Calculated properties

r²SCAN+rVV10 predicts that Au1 Cu2 La1 (space group R3m, no. 160) has a N(E) within ~0.2 eV of E_F of 0.604 states/eV per atom and a ⟨v_F⟩ of 4.632 10⁵ m/s.
TM predicts that a (0001) film of Co3Pd (about 8 Å thick) has a net magnetic moment μ of 1.45 μB/atom.
DFT (PBEsol) gives Cl3 Rb1 Sr1 (space group Pnma, no. 62) a bulk modulus of 21 GPa.
HSE06 hybrid DFT predicts that Pd replacing Ni in Al10 Mo1 Ni1 (space group R-3, no. 148) (1 in every 4 substituted) has a substitution energy E_sub of -0.90 eV.
r²SCAN+rVV10 gives Ag1 Co4 Se8(001) (space group F-43m, no. 216) (film 10.0 angstroms in thickness) a calculated energy band gap of 0.00 eV.
r2SCAN meta-GGA predicts that Ga replacing Sn (site 1 of 2) in Ag12 Au1 Sn3 (space group Amm2, no. 38) (1 in every 6 substituted) has a N(E) within ~0.4 eV of E_F of 0.283 states/eV per atom.
r2SCAN meta-GGA predicts that Ti replacing Hf in Hf3 N1 (space group R-3c, no. 167) (1 in every 24 substituted) has a N(E) within ~0.4 eV of E_F of 0.604 states/eV per atom.
LAK predicts that a neutral Mg-on-Ta antisite in MgTaRu2 (space group Fm-3m) (32-atom cell, from the pure elements) (remark: doubtful: it includes the strain energy of another functional's geometry) has a formation energy of 2.21 eV.
r2SCAN meta-GGA predicts that ordered Hf0.5Ti0.5Te2(110) (space group Imma, no. 74) (film 11.0 angstroms in thickness) has a nearest-neighbor distance averaged over all atoms of 2.737 Å, a geometric slab thickness excluding atomic radii of 9.056 Å and a shortest interatomic contact of 2.645 Å.
r2SCAN meta-GGA gives Pt3 Sc2 Sn1 (space group P-3m1, no. 164) a ΔH_f of -1.09 eV atom⁻¹.
r2SCAN meta-GGA gives C1 Sc5(11-20) (space group R-3m, no. 166) (film 4.9 angstroms in thickness) a nearest-neighbor distance averaged over all atoms of 2.591 Å, a geometric slab thickness excluding atomic radii of 3.201 Å and a shortest interatomic contact of 2.142 Å.
DFT (PBEsol) gives Hg1 La1 Pd1 Rh3 (space group R3m, no. 160) a N(E) within ~0.4 eV of E_F of 1.157 states/eV per atom and a LaPd4Hg–LaRh4Hg mixing energy (F-43m endmembers as reference) of 27.85 meV per atom.